DFT results

Calculations on a B-on-C substitution (site 1 of 2) in Nb3W2C2N3 (space group P3m1, #156) (25% B substitution) with DFT-PBE yield a lattice constant a of 2.956 Å, a lattice constant c of 14.43 Å, a mean distance from the doped site to its 6 nearest neighbours of 2.253 Å and a change in volume per atom of 0.887 %.
Calculations on a Sb-on-Se substitution in WSeTe (space group P-6m2, #187) (1 of 8 replaced) with rev-vdW-DF2 yield a lattice constant a of 3.440 Å, a lattice constant c of 13.46 Å, a mean distance from the doped site to its 3 nearest neighbours of 2.746 Å and a change in volume per atom of 0.357 %.
With DFT-PBEsol, we obtain for a Zn-on-In substitution in Sc2InAl2N5 (space group R3m, #160) (1 of 4 replaced) a lattice constant a of 3.067 Å, a lattice constant c of 37.54 Å, a mean distance from the doped site to its 6 nearest neighbours of 2.258 Å and a change in volume per atom of -1.129 %.
With DFT-PBE, we obtain for an O-on-N substitution (next to 3 Si) in Hf3Si3N8 (space group R3, #146) (1 of 16 replaced) a lattice constant a of 9.345 Å, a lattice constant c of 6.708 Å, a mean distance from the doped site to its 3 nearest neighbours of 1.923 Å and a change in volume per atom of 1.991 %.
With DFT-r2SCAN, we obtain for an As-on-Ge substitution (site 2 of 5) in SnGe (space group Imm2, #44) (10% As substitution) a lattice constant a of 4.370 Å, a lattice constant b of 4.353 Å, a lattice constant c of 30.70 Å, a mean distance from the doped site to its 4 nearest neighbours of 2.714 Å and a change in volume per atom of 1.233 %.
With DFT-PBEsol, we obtain for an Y-on-Cd substitution in CdZnO2 (space group P3m1, #156) (1 of 9 replaced) a lattice constant a of 3.394 Å, a lattice constant c of 5.632 Å, a mean distance from the doped site to its 4 nearest neighbours of 2.126 Å and a change in volume per atom of 0.810 %.
Calculations on CsCl-type LaHg (space group Pm-3m, #221) with DFT-PBE yield a lattice constant a of 3.916 Å, a density of 9.385 g/cm³, a mean distance to the nearest neighbour of 3.392 Å and a mean distance from Hg to its 8 nearest neighbours of 3.392 Å. Experimentally, it has a = 3.837 Å (B2 type, X-ray diffraction).
Calculations on a Zr-on-Ti substitution in TiTaSi4 (space group C2, #5) (1 of 5 replaced) with DFT-r2SCAN yield a lattice constant a of 3.551 Å, a lattice constant b of 13.90 Å, a lattice constant c of 3.584 Å, a mean distance from the doped site to its 10 nearest neighbours of 2.724 Å and a change in volume per atom of 1.931 %.
Calculations on a Li-on-Na substitution in cubic antiperovskite Na3OCl (1 of 24 replaced) with DFT-r2SCAN yield a lattice constant a of 4.441 Å, a mean distance from the doped site to its 2 nearest neighbours of 1.916 Å and a change in volume per atom of -1.088 %.
Calculations on mercury telluride (space group P3_221, #154) with DFT-PBE (remark: doubtful) yield a lattice constant a of 4.694 Å.
With DFT-PBEsol, we obtain for CoFe (space group Imma, #74) a lattice constant a of 2.786 Å, a lattice constant b of 3.954 Å, a lattice constant c of 7.942 Å, a density of 8.714 g/cm³, a mean distance to the nearest neighbour of 2.414 Å and a shortest distance between two atoms of 2.414 Å. In experiments on CoFe (wairauite, Pm-3m), the density is 8.23 g/cm³ (calculated from X-ray cell).
With DFT-PBE, we obtain for Mn2Al5 (space group P4/mbm, #127) a lattice constant a of 8.789 Å and a lattice constant c of 2.697 Å.
With DFT-PBEsol, we obtain for an Y-on-Ce substitution in CeCo2Si2 (space group I4/mmm, #139) (1 of 5 replaced) a lattice constant a of 3.874 Å, a lattice constant c of 9.706 Å, a mean distance from the doped site to its 16 nearest neighbours of 3.057 Å and a change in volume per atom of -0.587 %.
Calculations on a La-on-Zr substitution in Mg2ZrO4 (space group Imma, #74) (1 of 4 replaced) with DFT-PBEsol yield a lattice constant a of 6.122 Å, a lattice constant b of 6.474 Å, a lattice constant c of 8.629 Å, a mean distance from the doped site to its 6 nearest neighbours of 2.304 Å and a change in volume per atom of 3.642 %.
With DFT-PBE, we obtain for α-quartz germanium dioxide a lattice constant a of 5.088 Å, a lattice constant c of 5.766 Å, a density of 4.032 g/cm³, a mean distance to the nearest neighbour of 1.766 Å and a mean distance from Ge to its 4 nearest neighbours of 1.768 Å. As measured, GeO2 (P3221) has a = 4.987, c = 5.652 Å (α-quartz type, 299 K) and a density of 4.228 g/cm³ (α-quartz type, 298 K).
Calculations on a S-on-Cl substitution in CdI2-type magnesium chloride (+1% biaxial strain in the (0001) plane, 1/36 doping) with rVV10 yield a lattice constant a of 3.693 Å, a lattice constant c of 5.730 Å, a mean distance from the doped site to its 3 nearest neighbours of 2.513 Å and a change in volume per atom of -0.283 %.